Q: What does DFT-r2SCAN give for an O atom (bonded to 1 In and 3 Zn at 1.95 to 2.18 Å) in low-density amorphous InGaZnO₄ (5.53 g/cm³) (pristine, quenched model 1) (remark: such values missed their lab check; a learned potential made the glass)?
A: The C_Q (e²qQ/h) of ¹⁷O is 2.49 MHz and the asymmetry parameter of the nuclear quadrupole interaction is 0.77.

Q: What does DFT-r2SCAN give for an O atom (bonded to 4 In; 2.61 Å from the defect) at an O vacancy holding two H (charge 0; as two H on metals; the missing O was bonded to 4 In; nearest metals In at 2.0 Å, In at 2.2 Å, In at 2.3 Å, In at 2.6 Å and In at 3.7 Å) in amorphous In2O3 (remark: such values missed their lab check; a learned potential made the glass)?
A: The C_Q (e²qQ/h) of ¹⁷O is 2.10 MHz and the asymmetry parameter of the nuclear quadrupole interaction is 0.71.

Q: What does HSE06 on r2SCAN geometries give for an O atom (bonded to 3 In and 1 Ga; 2.58 Å from the defect) at an O vacancy (charge +2; the missing O was bonded to 4 In; nearest metals In at 2.4 Å, Ga at 2.4 Å, In at 2.6 Å, In at 2.7 Å and In at 2.7 Å) in amorphous mixed oxide of indium, gallium and zinc in the atomic proportions 3:1:1 (remark: such values missed their lab check; a learned potential made the glass; the structure isn't a minimum in HSE06)?
A: The C_Q (e²qQ/h) of ¹⁷O is 1.88 MHz.

Q: What does LAK on r2SCAN geometries give for an O atom (bonded to 3 In and 1 Ga; 2.93 Å from the defect) at an O vacancy (charge 0; the missing O was bonded to 1 In and 2 Ga; nearest metals Ga at 1.6 Å, Ga at 1.9 Å, In at 2.0 Å, Ga at 3.2 Å and In at 3.2 Å) in amorphous In-Ga oxide (In:Ga = 3:1) (remark: such values missed their lab check; a learned potential made the glass)?
A: The C_Q (e²qQ/h) of ¹⁷O is -2.51 MHz.

Task: estimate the LAK on r2SCAN geometries result for an O atom (bonded to 3 Ga; 2.77 Å from the defect) at interstitial H (charge -1; as H on metal; nearest metals Ga at 1.5 Å, Ga at 3.0 Å, Ga at 3.1 Å, Ga at 3.1 Å and Ga at 3.2 Å) in amorphous Ga₂O₃ (remark: such values missed their lab check; a learned potential made the glass; usually not the lowest form at this charge).
Answer: C_Q (e²qQ/h) of ¹⁷O 4.41 MHz